Simulation summary

When orthorhombic CsRb4Br5(001) surface in Immm, orthorhombic (12.2 Å thick film) is calculated with HSE12s, the IP is 6.24 eV. When tetragonal Cd2HgS2Te in I-4m2, tetragonal is calculated with Stillinger-Weber (force field) (remark: without LO-TO splitting), the maximum zone-center phonon frequency (no LO-TO splitting) is 354 cm-1. When a germanium substitutional on gallium (5-fold site) in monoclinic ScPdGa4 in P2_1/m, monoclinic (1 of 16 replaced) is calculated with DFT-r2SCAN, the density of electronic states g(E) within roughly 0.4 eV on either side of the Fermi level is 0.291 states/eV per atom. We ran DFT-r2SCAN on a neutral phosphorus vacancy defect in Nb2CP MAX phase (32-site supercell, all Δμ = 0 relative to the elemental phases) and found that its formation energy is 2.55 eV. We ran optPBE-vdW on a cobalt substitutional on palladium in tetragonal PtPdNi6 in P4/mmm, tetragonal (1 of 4 replaced) and found that its density of electronic states g(E) within roughly 0.4 eV on either side of the Fermi level is 1.506 states/eV per atom, its spin polarization near the Fermi level is -54.94 %, its net spin magnetization integrated over the cell is 19.23 Bohr magnetons and its maximum local spin moment is 1.821 Bohr magnetons. We ran DFT-PBEsol on cubic BaCaScTaO6 in F-43m, cubic and found that its V/N is 13.3 Å³ per atom. We ran DFT-HSE06 on a niobium substitutional on zirconium in orthorhombic MgZrNi2Bi2 in Fdd2, orthorhombic (1 of 4 replaced) and found that its computed largest eigenvalue gap in the neighborhood of the Fermi level is 0.329 eV and its computed E_gap (HOMO-LUMO) is 0.000 eV. When orthorhombic CrB(100) surface (5.8 Å thick film) is calculated with DFT-r2SCAN, the specific surface energy is 4.33 J/m². We ran DFT-PBEsol on monoclinic K4ZnCdPbSn in Cm, monoclinic (remark: doubtful: the gap is so narrow that the bands may be crossed or inverted) and found that its computed VBM–CBM gap is 0.07 eV. We ran DFT (LDA) on the (001) surface of GaAl2PAs2 in Immm (22.7 Å film) and found that its work function Φ is 4.90 eV. When neutral antisite lanthanum on the zirconium sublattice in monoclinic LaZr2CrN4 in P2_1/m, monoclinic (32 atoms per supercell) is calculated with DFT-HSE06, the density of electronic states g(E) within roughly 0.4 eV on either side of the Fermi level is 0.266 states/eV per atom, the spin polarization near the Fermi level is -10.72 % and the net spin magnetization integrated over the cell is 11.71 Bohr magnetons. We ran DFT (LDA) on the (110) surface of LiCl in F-43m (15.4 Å film) and found that its CBM depth below vacuum is 1.93 eV.